Relaxed structures from a DFT study of these cases:
- C on O's site with added F near the interface of amorphous SiO2 on amorphous InGaZnO4
- C on O's site near the interface of amorphous SiO2 on amorphous InGaZnO4

They can include metastable forms and reference structures, such as a clean host or a free molecule. Learned potentials proposed many of the starting structures, and made any amorphous part.

A periodic cell (CGa20In20O149Si35Zn20, charge +4), relaxed in r2SCAN:
245
Lattice="11 0 0 0 11 0 0 0 26.3236" pbc="T T T"
O 7.693 10.024 0.244
Si 9.359 10.041 0.153
O 4.707 10.211 0.151
O 6.745 1.843 0.349
Zn 8.799 2.084 0.462
Zn 0.461 5.72 0.549
O 1.628 7.358 0.491
O 9.943 0.511 0.587
O 4.621 3.615 0.599
Ga 6.254 0.124 0.724
O 1.989 2.354 0.688
O 1.968 10.242 0.725
In 5.396 5.735 0.913
O 9.541 5.958 0.968
O 6.59 7.472 1.139
O 10.037 8.974 1.176
In 0.87 0.774 1.591
In 8.582 7.535 1.776
Zn 2.967 3.6 1.946
Ga 1.067 8.603 1.852
O 9.138 3.164 2.037
O 1.121 4.667 2.162
O 6.107 10.858 2.51
O 4.321 5.449 2.662
Zn 4.629 9.489 2.686
Ga 10.737 3.59 2.8
O 2.786 8.525 2.814
O 0.121 7.374 3
O 0.664 10.185 3.111
Zn 7.917 2.378 3.235
O 6.116 2.87 3.237
O 0.48 1.966 3.259
O 3.575 0.04 3.354
O 8.217 8.546 3.578
O 3.408 2.93 3.714
Zn 3.758 7.051 3.683
Ga 5.447 4.49 3.8
O 6.968 5.618 3.843
Zn 0.966 5.84 3.838
Zn 7.449 10.284 3.813
In 5.052 1.28 4.018
Ga 2.275 10.006 4.059
O 8.599 0.847 4.184
O 5.207 8.298 4.247
O 10.413 4.443 4.463
In 10.075 8.187 4.575
In 10.661 0.633 4.695
Zn 6.894 7.422 4.735
O 2.533 6.169 4.951
In 8.417 4.875 5.132
Ga 2.609 2.24 5.186
O 6.255 10.96 5.293
O 1.725 0.643 5.44
O 4.875 4.71 5.558
O 2.702 9.123 5.629
O 8.72 6.909 5.676
O 10.534 9.805 5.694
O 7.297 3.211 5.787
Zn 5.071 9.403 5.915
O 4.294 1.901 6.027
O 0.328 7.014 5.966
In 7.83 1.189 6.29
Zn 10.81 3.572 6.294
Ga 3.189 4.969 6.28
O 10.004 1.805 6.386
O 1.828 3.564 6.385
Ga 2.03 7.579 6.397
Ga 5.673 3.536 6.791
O 6.252 8.017 6.912
O 9.386 4.755 7.142
Ga 10.02 6.544 7.144
In 2.071 10.495 7.248
O 3.207 6.459 7.444
Zn 10.04 9.77 7.524
O 8.22 10.508 7.54
O 4.324 10.178 7.611
Ga 4.551 1.012 7.738
O 6.195 1.895 7.748
O 3.93 3.906 7.899
Zn 5.252 6.674 7.93
O 6.408 4.933 7.983
Ga 7.454 8.889 7.979
O 1.653 8.582 8.063
O 9.13 7.923 8.237
O 2.748 1.271 8.327
Zn 10.267 1.555 8.365
Ga 2.282 3.062 8.395
O 0.311 10.905 8.399
Ga 8.057 4.219 8.501
O 8.525 2.428 8.774
O 0.171 6.305 8.815
O 0.457 3.152 8.889
In 2.215 7.017 9.36
Ga 6.836 1.674 9.554
O 4.559 7.623 9.582
O 5.073 0.78 9.742
Zn 4.778 4.128 9.714
O 6.953 9.185 9.736
Ga 9.678 6.899 9.76
In 4.838 9.668 9.776
O 8.967 5.139 9.872
Zn 0.874 9.798 10.008
O 3.052 3.152 10.232
Ga 10.508 4.089 10.172
O 6.513 3.427 10.307
O 3.485 5.649 10.548
O 2.787 10.163 10.572
In 3.065 1.185 10.732
O 10.34 10.747 10.837
O 7.609 0.882 11.076
O 1.421 8.12 11.059
In 8.441 9.877 11.056
O 9.426 7.832 11.264
O 0.525 5.115 11.35
Ga 4.581 6.904 11.399
O 9.781 2.895 11.525
Zn 2.381 4.375 11.533
C 6.59 6.115 11.731
Ga 10.591 1.213 11.925
In 7.652 2.771 12.026
O 1.356 1.761 12.09
O 4.754 8.672 12.059
O 7.464 5.622 12.229
In 0.18 7.146 12.424
O 3.808 0.586 12.603
In 2.747 9.326 12.671
O 5.699 2.711 12.942
Zn 0.128 4.147 13.036
O 7.584 9.559 12.964
O 4.365 5.916 13.111
O 9.879 0.23 13.422
Si 4.909 1.362 13.489
O 2.197 4.532 13.482
O 2.079 7.261 13.555
Ga 5.724 9.289 13.614
O 10.146 5.745 13.659
O 10.39 8.601 13.759
O 1.341 10.445 13.831
O 5.958 0.216 13.939
Zn 7.899 0.327 13.935
Si 2.93 5.943 13.92
Zn 8.516 8.187 13.949
O 8.238 2.269 14.026
In 1.861 1.646 14.165
O 10.885 2.696 14.198
Si 10.795 10.103 14.2
O 6.529 7.802 14.45
O 4.012 9.347 14.523
O 3.979 2.153 14.602
In 4.97 4.015 14.565
Si 9.481 2.68 15.025
O 6.536 5.144 14.982
Si 9.728 5.626 15.225
O 8.546 6.751 15.45
O 3.455 5.66 15.478
Si 6.867 6.606 15.506
O 9.147 4.169 15.55
O 10.344 10.213 15.75
O 1.673 1.854 16.143
O 0.01 5.886 16.14
Si 3.979 9.646 16.141
O 9.595 1.686 16.279
O 5.354 10.429 16.433
O 7.852 10.835 16.43
O 2.712 10.501 16.619
Si 9.443 0.142 16.724
O 4.426 3.797 16.844
O 6.396 6.965 16.985
O 4.09 8.28 16.978
Si 3.455 5.126 17.056
O 6.172 1.793 17.232
Si 6.473 0.188 17.273
Si 2.314 0.949 17.287
O 1.961 4.807 17.523
Si 0.505 5.543 17.642
Si 4.894 2.57 17.882
Si 5.113 7.407 17.876
O 3.659 1.561 17.983
O 4.225 6.06 18.108
O 9.824 10.825 18.236
O 0.669 6.99 18.319
O 10.466 4.604 18.437
O 1.259 0.775 18.485
O 6.524 10.657 18.793
Si 10.815 0.713 19.187
O 5.739 8.146 19.17
O 10.016 2.115 19.277
O 5.33 3.238 19.274
O 2.664 8.121 19.63
Si 10.277 3.633 19.732
Si 1.22 7.398 19.772
Si 5.896 9.623 19.884
O 4.377 9.996 20.305
O 3.121 4.017 20.372
O 0.211 8.428 20.492
O 0.041 0.051 20.626
O 0.639 3.564 20.575
Si 4.705 3.905 20.614
O 1.398 6.06 20.646
O 9.077 4.182 20.687
O 5.245 5.42 20.835
Si 3.36 8.884 20.889
Si 1.778 4.558 21.072
O 6.743 9.674 21.248
Si 0.6 9.738 21.378
O 2.198 9.69 21.667
O 4.087 7.725 21.786
O 5.005 2.999 21.913
Si 5.001 6.418 22.091
Si 8.817 3.971 22.271
O 7.544 3.031 22.531
O 6.468 6.926 22.502
O 1.917 4.551 22.673
Si 6.794 10.345 22.75
O 6.1 0.807 22.766
O 10.904 9.703 22.812
Si 6.108 2.402 22.933
O 10.179 3.406 22.932
O 8.9 8.018 22.903
O 8.381 10.592 23.039
O 8.547 5.382 23.091
O 4.339 5.503 23.287
Si 7.858 6.861 23.278
Si 9.457 9.459 23.425
Si 2.907 4.963 23.864
O 6.138 9.413 23.881
O 5.721 2.811 24.469
Si 10.578 3.355 24.501
O 0.726 2.234 24.732
O 2.321 6.258 24.657
O 2.958 3.617 24.804
O 7.601 6.903 24.891
O 2.886 8.985 25.035
O 9.713 9.501 25.016
O 2.975 0.822 25.148
O 9.122 3.054 25.214
O 10.901 4.81 25.179
Si 2.22 2.277 25.385
In 8.703 5.168 25.599
Si 2.782 7.46 25.634
In 6.151 8.395 25.61
Si 3.128 10.364 25.889
Si 5.905 3.143 26.042
O 4.341 7.147 26.07
O 6.833 4.488 26.259

A periodic cell (CGa20In20O149Si35Zn20, charge +2), relaxed in r2SCAN:
245
Lattice="11 0 0 0 11 0 0 0 26.3236" pbc="T T T"
Si 9.324 10.071 0.136
O 4.735 10.27 0.124
O 7.629 9.944 0.227
O 6.738 1.882 0.382
O 9.776 0.539 0.482
O 1.57 7.465 0.498
Zn 8.865 2.148 0.558
O 4.654 3.721 0.567
Zn 0.441 5.799 0.599
Ga 6.293 0.153 0.727
O 2.164 2.484 0.742
O 2.075 10.385 0.815
In 5.393 5.782 0.87
O 9.524 6.035 0.987
O 6.565 7.498 1.172
O 10.017 9.031 1.207
In 8.565 7.594 1.821
Ga 0.983 8.732 1.853
Zn 3.047 3.857 1.954
In 1.92 0.982 2.195
O 9.133 3.22 2.156
O 1.123 4.722 2.187
O 6.091 10.822 2.509
Zn 4.665 9.39 2.639
O 4.356 5.406 2.671
Ga 10.774 3.583 2.846
O 2.808 8.46 2.808
O 0.121 7.442 3.047
O 6.084 2.852 3.171
O 0.781 10.219 3.167
O 3.542 10.951 3.323
O 0.536 2.008 3.395
Zn 7.927 2.427 3.379
O 3.211 2.564 3.467
O 8.224 8.551 3.646
Zn 3.771 7.009 3.72
Ga 5.62 4.524 3.756
Zn 7.462 10.295 3.831
O 7.072 5.661 3.885
Zn 0.933 5.88 3.881
In 5.069 1.233 3.998
Ga 2.317 9.814 4.136
O 8.624 0.825 4.217
O 5.219 8.266 4.248
O 10.464 4.49 4.497
In 10.693 0.577 4.684
In 10.072 8.159 4.665
Zn 6.921 7.444 4.83
O 2.538 6.147 4.963
Ga 2.586 2.184 5.165
In 8.494 4.911 5.24
O 6.26 10.95 5.289
O 4.865 4.599 5.447
O 1.773 0.551 5.455
O 7.351 3.181 5.609
O 2.775 9.026 5.7
O 10.604 9.776 5.744
O 8.732 6.935 5.789
O 4.281 1.861 5.929
Zn 5.096 9.392 5.926
O 0.333 6.979 6.046
In 7.919 1.214 6.324
O 1.905 3.553 6.305
Zn 10.875 3.569 6.319
Ga 3.243 4.953 6.266
O 10.089 1.79 6.373
Ga 2.034 7.521 6.482
Ga 5.766 3.562 6.727
O 6.31 8.03 6.887
O 9.463 4.741 7.208
Ga 10.04 6.545 7.285
In 2.101 10.466 7.294
O 3.27 6.425 7.45
O 8.264 10.496 7.505
O 6.205 1.91 7.627
Zn 10.089 9.786 7.579
O 4.347 10.169 7.597
Ga 4.576 1.006 7.675
O 6.553 5.006 7.747
O 4.029 3.901 7.861
Zn 5.348 6.66 7.932
Ga 7.512 8.886 7.977
O 1.68 8.549 8.113
O 2.79 1.278 8.264
O 9.196 7.954 8.32
Zn 10.318 1.605 8.392
Ga 2.385 3.058 8.355
O 0.352 10.934 8.442
O 8.516 2.379 8.616
O 0.553 3.238 8.719
Ga 8.022 4.221 8.657
O 0.277 6.269 8.859
In 2.44 7.077 9.444
Ga 6.835 1.689 9.463
O 4.652 7.607 9.545
O 5.104 0.808 9.659
Zn 4.787 4.156 9.739
Ga 10.832 4.62 9.696
O 6.972 9.26 9.703
In 4.848 9.671 9.799
O 9.055 5.219 9.856
O 6.609 3.518 10.037
Ga 9.679 7.136 10.064
Zn 0.885 9.773 10.051
O 3.082 3.148 10.208
O 2.819 10.179 10.464
O 3.633 5.63 10.609
In 3.076 1.183 10.758
O 10.337 10.713 10.857
O 7.585 1.005 11.01
In 8.354 10.082 11.039
O 1.523 8.128 11.086
O 0.645 5.075 11.301
Ga 4.929 6.782 11.444
O 9.792 2.811 11.489
Zn 2.455 4.367 11.58
In 7.734 2.946 11.916
C 6.809 6.123 11.935
O 7.745 6.954 11.883
Ga 10.636 1.198 11.975
O 4.749 8.621 12.048
O 1.406 1.763 12.123
In 0.24 7.049 12.376
O 6.974 4.979 12.513
O 3.872 0.497 12.553
O 5.744 2.567 12.632
Zn 10.733 4.051 12.709
In 2.757 9.241 12.683
O 7.528 9.611 12.899
O 4.306 5.784 13.201
O 9.832 0.219 13.4
Si 4.934 1.35 13.407
O 2.17 4.384 13.529
O 2.033 7.107 13.543
O 10.193 8.537 13.486
O 10.133 5.677 13.632
Zn 8.357 7.935 13.596
Ga 5.709 9.292 13.604
O 1.241 10.221 13.684
Zn 7.867 0.363 13.898
O 5.937 0.225 13.997
O 8.184 2.309 13.993
In 5.368 4.139 14.043
Si 2.874 5.814 14.014
O 10.832 2.767 14.145
Si 10.707 9.979 14.067
In 1.937 2.243 14.168
O 4.113 2.354 14.424
O 6.492 7.777 14.429
O 4.008 9.298 14.531
Si 9.444 2.666 14.989
Si 9.704 5.58 15.203
O 6.326 5.2 15.412
O 8.527 6.707 15.404
O 9.105 4.134 15.574
O 3.271 5.72 15.578
Si 6.86 6.682 15.59
O 10.239 10.053 15.632
O 1.773 1.978 16.133
O 10.986 5.83 16.14
Si 3.945 9.655 16.133
O 9.63 1.592 16.173
O 5.305 10.455 16.442
O 7.814 10.821 16.433
O 2.663 10.531 16.541
Si 9.428 0.05 16.623
O 4.309 3.747 16.93
O 6.477 7.262 17.034
O 4.036 8.334 17.045
Si 3.456 5.114 17.079
Si 2.337 0.98 17.238
Si 6.444 0.195 17.27
O 6.171 1.8 17.259
O 1.963 4.877 17.659
Si 0.484 5.549 17.654
Si 4.867 2.562 17.892
Si 5.113 7.465 17.889
O 3.688 1.472 18.01
O 4.32 6.063 18.067
O 9.852 10.788 18.142
O 0.556 7.018 18.322
O 1.242 0.815 18.407
O 10.453 4.596 18.463
O 6.485 10.646 18.792
Si 10.807 0.695 19.103
O 10.002 2.094 19.253
O 5.317 3.184 19.317
O 5.657 8.154 19.255
O 2.588 8.147 19.622
Si 10.271 3.605 19.735
Si 1.158 7.394 19.761
Si 5.839 9.652 19.899
O 4.319 10.031 20.33
O 3.099 3.962 20.423
O 0.028 0.013 20.539
O 0.153 8.383 20.548
O 0.617 3.537 20.611
Si 4.691 3.888 20.625
O 1.386 6.034 20.592
O 9.077 4.143 20.713
O 5.189 5.422 20.823
Si 3.303 8.899 20.877
Si 1.757 4.549 21.076
O 6.699 9.732 21.257
Si 0.544 9.732 21.368
O 2.138 9.683 21.679
O 4.035 7.735 21.768
O 5.026 3.036 21.954
Si 4.964 6.44 22.063
Si 8.826 3.963 22.301
O 6.445 6.939 22.442
O 7.576 2.993 22.564
O 1.89 4.633 22.681
O 6.058 0.824 22.831
O 10.829 9.764 22.796
Si 6.735 10.354 22.773
O 8.867 8.016 22.877
Si 6.117 2.421 22.966
O 10.189 3.445 22.998
O 8.51 5.388 23.084
O 8.315 10.581 23.109
O 4.324 5.559 23.295
Si 7.813 6.868 23.251
Si 9.409 9.448 23.444
Si 2.887 5.034 23.872
O 6.049 9.388 23.853
O 5.752 2.87 24.492
Si 10.585 3.426 24.573
O 2.317 6.336 24.675
O 0.741 2.327 24.833
O 2.961 3.693 24.806
O 7.536 6.919 24.864
O 9.665 9.397 25.032
O 2.84 9.072 25.063
O 2.997 0.902 25.158
O 10.912 4.906 25.201
O 9.136 3.15 25.296
Si 2.25 2.354 25.439
In 8.712 5.25 25.607
In 6.15 8.452 25.628
Si 2.743 7.547 25.66
Si 3.144 10.446 25.905
Si 5.951 3.192 26.062
O 4.299 7.236 26.12
O 6.88 4.532 26.296

A periodic cell (CGa20In20O149Si35Zn20, charge +2), relaxed in r2SCAN:
245
Lattice="11 0 0 0 11 0 0 0 26.3236" pbc="T T T"
O 6.842 4.494 0.03
Si 9.246 10.052 0.149
O 7.555 9.928 0.231
O 6.654 1.844 0.33
O 4.558 10.24 0.327
O 9.703 0.513 0.513
O 1.482 7.418 0.53
Zn 8.768 2.121 0.601
O 4.582 3.712 0.554
Zn 0.426 5.715 0.586
Ga 6.211 0.131 0.729
O 2.018 2.49 0.722
O 1.876 10.377 0.795
In 5.36 5.751 0.922
O 9.53 5.907 1.057
O 6.686 7.355 1.139
O 9.94 8.991 1.199
Zn 2.944 3.854 1.922
Ga 0.786 8.735 1.868
In 8.656 7.479 1.964
In 1.718 0.995 2.173
O 9.055 3.07 2.256
O 1.009 4.707 2.258
Zn 4.407 9.469 2.376
O 6.015 10.875 2.51
O 4.241 5.387 2.667
O 2.43 8.446 2.836
Ga 10.63 3.611 2.954
O 10.782 7.441 3.132
O 0.582 10.321 3.144
O 6.006 2.855 3.172
O 3.356 10.924 3.234
O 3.124 2.536 3.368
O 0.523 2.107 3.617
Zn 7.835 2.464 3.594
Zn 3.494 6.999 3.607
O 8.08 8.532 3.693
Ga 5.497 4.496 3.762
In 4.914 1.221 3.874
O 6.992 5.608 3.903
Zn 0.718 5.909 3.912
O 4.952 8.293 3.853
Zn 7.277 10.28 3.891
Ga 2.116 9.848 4.141
O 8.489 0.759 4.345
Zn 6.561 7.417 4.486
O 10.21 4.572 4.558
In 10.573 0.527 4.73
O 2.362 6.117 4.949
In 9.866 8.123 4.87
Ga 2.37 2.191 5.026
O 5.955 10.906 5.276
O 1.741 0.486 5.427
O 4.768 4.598 5.446
In 8.241 5.055 5.517
O 7.3 3.133 5.641
O 2.684 8.954 5.649
Zn 4.805 9.286 5.695
O 4.146 1.927 5.782
O 10.744 9.698 5.775
O 8.396 7.139 6.025
Ga 3.117 4.894 6.242
O 0.164 6.91 6.202
O 1.781 3.502 6.274
Zn 10.753 3.566 6.258
In 7.859 1.139 6.436
O 10.062 1.758 6.408
O 5.878 7.782 6.432
Ga 1.929 7.457 6.489
Ga 5.635 3.487 6.713
O 8.168 10.106 7.066
Ga 7.475 8.386 7.202
Ga 4.519 0.869 7.277
O 9.405 4.732 7.296
In 1.998 10.374 7.254
O 3.173 6.349 7.42
O 4.276 10.067 7.521
O 6.046 1.81 7.643
Zn 9.991 9.613 7.587
O 6.57 4.921 7.652
Ga 10.272 6.382 7.738
O 3.955 3.86 7.825
Zn 5.181 6.634 7.864
O 1.662 8.448 8.146
O 2.876 1.148 8.22
Zn 10.386 1.512 8.409
Ga 2.372 2.916 8.368
O 9.315 7.831 8.431
O 0.261 10.769 8.383
O 8.414 2.067 8.505
Ga 7.994 4.024 8.578
O 0.584 3.012 8.877
O 0.56 5.772 8.899
O 6.771 8.475 8.966
In 2.326 6.862 9.496
Ga 6.834 1.545 9.565
O 4.437 7.473 9.577
In 4.883 9.484 9.554
Zn 4.778 4.113 9.704
O 5.364 0.48 9.892
O 6.576 3.393 9.946
Ga 10.846 4.348 9.997
O 9.002 4.585 10.007
Ga 8.296 8.279 9.969
Zn 1.063 9.763 9.997
O 3.166 3.014 10.164
O 2.958 10.109 10.561
In 3.413 1.095 10.746
O 3.712 5.469 10.748
O 10.986 0.15 10.867
O 1.402 8.086 11.013
O 7.913 1.146 11.134
O 7.955 6.842 11.226
In 9.059 10.356 11.178
O 0.804 5.17 11.436
O 10.256 2.979 11.537
Ga 4.945 6.779 11.454
In 8.118 3.251 11.616
C 6.933 6.203 11.628
Zn 2.521 4.138 11.67
Ga 0.153 1.456 12.127
O 4.917 8.622 12.072
O 7.14 5.139 12.327
O 1.866 2.115 12.361
In 0.508 7.047 12.52
O 4.049 0.516 12.635
O 5.921 2.609 12.562
In 2.978 9.383 12.717
Zn 0.027 4.193 12.943
O 7.695 9.733 12.899
O 9.997 0.324 13.222
O 4.537 5.877 13.255
O 10.341 8.655 13.295
Zn 7.906 0.705 13.38
Si 5.107 1.445 13.425
O 2.314 7.267 13.579
Ga 5.907 9.402 13.579
O 2.309 4.566 13.682
O 10.218 5.814 13.69
O 1.386 10.313 13.689
O 8.386 2.571 13.773
In 5.689 4.21 13.909
Zn 8.563 8.318 13.937
Si 10.832 10.091 13.96
O 6.13 0.355 14.052
Si 3.124 5.95 14.084
O 0.016 2.78 14.231
In 2.213 2.49 14.425
O 6.713 7.857 14.427
O 4.354 2.485 14.46
O 4.223 9.397 14.566
Si 9.537 2.744 14.931
Si 9.819 5.663 15.27
O 6.545 5.257 15.358
O 8.688 6.818 15.541
O 10.169 10.059 15.454
O 9.243 4.196 15.589
Si 7.003 6.752 15.608
O 3.491 5.888 15.653
O 9.553 1.583 16.034
O 0.144 5.866 16.147
Si 4.105 9.764 16.163
O 1.878 2.108 16.338
O 5.439 10.568 16.532
O 2.817 10.663 16.528
Si 9.496 0.057 16.57
O 7.928 10.745 16.741
O 4.46 3.845 16.983
O 6.541 7.322 17.029
Si 3.612 5.215 17.132
O 4.132 8.445 17.089
Si 2.528 1.055 17.35
O 6.367 1.895 17.347
Si 6.555 0.273 17.423
O 2.105 4.969 17.67
Si 0.607 5.586 17.676
Si 5.05 2.666 17.938
Si 5.207 7.564 17.922
O 10.238 10.793 17.958
O 3.905 1.542 18.056
O 4.433 6.162 18.151
O 0.582 7.054 18.348
O 10.586 4.594 18.448
O 1.529 0.835 18.592
O 6.456 10.796 18.971
Si 0.005 0.695 19.065
O 10.158 2.074 19.127
O 5.752 8.249 19.284
O 5.441 3.304 19.37
Si 10.361 3.568 19.689
O 2.576 8.158 19.69
Si 1.144 7.41 19.809
Si 5.829 9.72 20
O 3.139 4.051 20.386
O 4.29 10.036 20.404
O 0.036 0.003 20.512
O 0.669 3.509 20.626
O 9.108 4.03 20.622
O 1.339 6.031 20.61
O 0.131 8.383 20.602
Si 4.721 3.954 20.655
O 5.233 5.47 20.918
Si 3.276 8.909 20.952
Si 1.782 4.561 21.079
O 6.642 9.736 21.388
Si 0.518 9.75 21.399
O 2.104 9.688 21.747
O 3.996 7.742 21.845
O 4.965 3.045 21.966
Si 8.803 3.94 22.21
Si 4.955 6.473 22.155
O 7.527 3.006 22.5
O 6.404 7.034 22.554
O 1.923 4.644 22.68
O 10.769 9.846 22.806
O 6 0.853 22.897
O 8.503 5.412 22.869
O 8.852 8.056 22.857
Si 6.672 10.382 22.89
Si 6.079 2.452 22.968
O 10.123 3.415 22.98
Si 7.849 6.854 23.207
O 8.253 10.609 23.208
O 4.328 5.564 23.373
Si 9.369 9.478 23.467
Si 2.886 5.004 23.91
O 5.971 9.466 24.013
O 5.73 2.95 24.475
Si 10.515 3.383 24.553
O 0.678 2.282 24.78
O 2.917 3.632 24.796
O 2.315 6.273 24.76
O 7.628 6.844 24.832
O 2.773 9.027 25.113
O 9.621 9.378 25.052
O 2.934 0.864 25.19
O 10.858 4.862 25.181
O 9.082 3.106 25.313
Si 2.169 2.316 25.425
In 8.678 5.198 25.68
Si 2.698 7.51 25.736
In 6.242 8.339 25.655
Si 3.014 10.411 25.955
Si 5.889 3.185 26.062
O 4.261 7.251 26.234

A periodic cell (CGa20In20O149Si35Zn20), relaxed in r2SCAN:
245
Lattice="11 0 0 0 11 0 0 0 26.3236" pbc="T T T"
O 6.872 4.564 0.04
O 7.611 9.991 0.143
Si 9.306 10.105 0.072
O 4.705 10.322 0.146
O 9.737 0.585 0.387
O 6.693 1.917 0.378
O 1.556 7.501 0.52
Zn 8.815 2.176 0.61
O 4.612 3.793 0.559
Zn 0.463 5.815 0.565
Ga 6.278 0.183 0.724
O 2.138 2.536 0.719
O 2.042 10.446 0.814
In 5.414 5.833 0.945
O 9.565 6.056 1.007
O 6.68 7.49 1.157
O 10.005 9.084 1.154
In 8.677 7.609 1.935
Ga 0.945 8.792 1.884
Zn 3.02 3.91 1.967
In 1.914 1.054 2.203
O 9.059 3.253 2.179
O 1.092 4.779 2.18
O 6.117 10.842 2.497
O 4.334 5.444 2.691
Zn 4.657 9.441 2.653
Ga 10.701 3.67 2.845
O 2.722 8.51 2.817
O 10.974 7.544 3.081
O 6.049 2.899 3.163
O 0.762 10.308 3.159
O 0.477 2.083 3.331
O 3.55 10.984 3.291
O 3.196 2.572 3.43
Zn 7.906 2.543 3.53
Zn 3.708 7.054 3.718
O 8.205 8.597 3.702
Ga 5.606 4.563 3.792
O 7.062 5.697 3.92
Zn 0.847 5.97 3.87
Zn 7.451 10.348 3.881
In 5.073 1.262 4.009
Ga 2.298 9.897 4.136
O 5.169 8.287 4.194
O 8.608 0.872 4.276
O 10.35 4.635 4.445
In 10.701 0.661 4.67
Zn 6.86 7.472 4.846
In 10.015 8.226 4.818
O 2.453 6.232 4.928
Ga 2.621 2.28 5.173
O 6.189 10.942 5.28
O 1.826 0.625 5.406
O 4.824 4.649 5.448
In 8.406 5.012 5.426
O 7.351 3.189 5.571
O 2.763 9.101 5.696
O 10.626 9.896 5.78
O 8.657 7.023 5.907
Zn 5.056 9.391 5.928
O 4.317 1.94 5.958
O 1.855 3.67 6.109
O 0.283 7.076 6.137
Zn 10.912 3.733 6.196
O 10.2 1.933 6.307
Ga 3.178 5.014 6.26
In 7.998 1.294 6.398
Ga 2.007 7.601 6.469
Ga 5.64 3.537 6.761
O 6.229 7.973 6.838
O 9.554 4.802 7.278
In 2.128 10.587 7.26
O 3.24 6.516 7.377
Ga 10.089 6.668 7.526
O 8.192 10.515 7.479
O 6.647 4.935 7.641
O 4.325 10.196 7.603
O 6.232 1.916 7.677
Zn 10.089 9.922 7.654
Ga 4.644 1.005 7.756
O 3.974 4.02 7.803
Ga 7.568 8.79 7.815
Zn 5.389 6.54 8.022
O 1.705 8.681 8.159
Zn 10.546 1.785 8.316
O 9.295 8.18 8.292
O 0.434 0.071 8.418
O 2.901 1.341 8.378
O 8.629 2.219 8.443
Ga 2.612 3.137 8.649
Ga 8.036 4.046 8.582
O 0.463 6.196 8.798
O 0.768 3.308 8.912
In 2.378 7.04 9.364
Ga 7.046 1.428 9.502
O 4.528 7.561 9.495
O 6.921 9.034 9.54
O 5.248 0.684 9.74
Ga 10.833 4.727 9.678
In 4.876 9.577 9.748
O 9.002 5.028 9.845
Zn 1.067 9.701 9.918
O 6.922 3.248 9.987
O 3.4 3.126 10.422
Zn 5.232 3.9 10.656
O 3.285 5.747 10.718
O 2.975 10.135 10.726
O 10.416 10.287 10.742
O 6.21 5.725 10.799
In 8.505 9.499 10.768
O 7.883 0.678 11.002
In 3.26 1.132 10.992
O 1.45 8.087 11.065
O 9.96 2.488 11.339
Ga 8.02 5.88 11.26
O 0.448 5.031 11.436
Ga 4.758 6.702 11.36
O 9.079 7.417 11.485
Zn 2.35 4.338 11.558
Ga 10.652 0.82 11.747
In 7.975 2.837 11.913
O 1.357 1.507 11.996
O 4.772 8.463 12.068
O 5.818 2.632 12.237
In 0.146 6.995 12.225
Zn 10.681 3.746 12.645
O 7.495 9.38 12.627
In 2.727 8.883 12.726
C 8.115 4.893 12.935
O 3.702 1.307 13.071
O 4.53 5.67 13.14
Zn 7.93 0.203 13.2
O 9.963 10.928 13.293
O 2.117 6.842 13.395
O 5.97 0.214 13.537
Si 5.24 1.685 13.482
O 2.341 4.179 13.48
Zn 8.428 7.875 13.454
Ga 5.774 9.261 13.518
O 9.496 5.249 13.648
O 10.328 8.232 13.711
O 1.337 9.983 13.792
Si 3.067 5.609 13.919
O 8.289 1.948 13.971
In 1.929 2.061 13.99
In 6.207 4.438 14.063
Si 10.784 9.76 14.12
O 10.845 2.726 14.234
O 6.765 7.921 14.535
O 4.103 9.262 14.491
O 5.343 2.674 14.727
Si 9.437 2.417 15.013
Si 9.464 5.269 15.346
O 3.299 5.666 15.51
O 10.228 9.88 15.65
O 8.891 3.809 15.707
O 6.077 5.563 15.729
O 8.538 6.524 15.745
Si 6.927 6.888 15.805
O 2.186 2.137 15.951
O 10.924 5.481 16.007
Si 4.032 9.755 16.056
O 9.765 1.394 16.203
O 5.369 10.635 16.262
O 2.72 10.614 16.419
O 7.867 10.695 16.675
Si 9.471 10.877 16.672
Si 3.544 5.132 17.018
Si 2.48 1.082 17.104
O 4.395 3.779 17.08
O 4.1 8.535 17.104
O 6.557 7.616 17.191
Si 6.459 0.192 17.305
O 6.309 1.805 17.414
Si 0.507 5.424 17.538
O 2.029 4.893 17.596
Si 4.962 2.558 17.946
Si 5.111 7.584 17.934
O 3.79 1.443 18.002
O 4.332 6.175 17.988
O 1.259 1.033 18.151
O 0.481 6.93 18.164
O 10.034 10.649 18.161
O 10.528 4.476 18.428
O 6.251 10.584 18.796
Si 10.952 0.687 19
O 10.044 2.004 19.271
O 5.332 3.106 19.43
O 5.519 8.126 19.414
Si 1.028 7.357 19.623
O 2.483 8.084 19.567
Si 10.31 3.524 19.724
Si 5.674 9.656 19.973
O 0.383 0.017 20.394
O 3.096 4.093 20.415
O 0.024 8.39 20.371
O 4.145 9.981 20.426
O 1.198 6.02 20.511
O 0.636 3.493 20.643
Si 4.67 3.872 20.668
O 9.083 4.062 20.66
O 5.287 5.359 20.875
Si 3.191 8.755 20.876
Si 1.716 4.599 21.058
Si 0.499 9.674 21.263
O 6.561 9.814 21.306
O 3.94 7.589 21.729
O 2.013 9.398 21.77
O 4.894 3.019 22.024
Si 4.968 6.396 22.073
Si 8.773 3.946 22.245
O 7.49 3.006 22.502
O 6.399 7.009 22.459
O 10.645 9.871 22.594
O 1.871 4.762 22.657
O 8.822 8.038 22.839
Si 6.608 10.379 22.839
O 5.959 0.857 22.945
O 8.466 5.403 22.945
Si 6.046 2.457 23.003
O 10.109 3.428 22.996
Si 7.796 6.863 23.211
O 8.188 10.592 23.166
O 4.341 5.537 23.324
Si 9.33 9.484 23.395
Si 2.879 5.061 23.875
O 5.928 9.385 23.893
O 5.75 2.973 24.513
Si 10.528 3.447 24.567
O 2.352 6.348 24.729
O 0.694 2.356 24.82
O 2.92 3.69 24.754
O 7.553 6.896 24.827
O 9.688 9.434 24.964
O 2.958 0.925 25.14
O 2.83 9.095 25.09
O 10.876 4.94 25.16
O 9.095 3.191 25.326
Si 2.206 2.374 25.424
In 8.693 5.282 25.672
Si 2.754 7.579 25.709
In 6.188 8.448 25.656
Si 3.123 10.482 25.92
Si 5.922 3.247 26.095
O 4.308 7.288 26.192
